Within PBEsol, ordered Cd0.75Zn0.25Se (space group P-43m) is found to have an energy of formation of -0.58 eV/atom.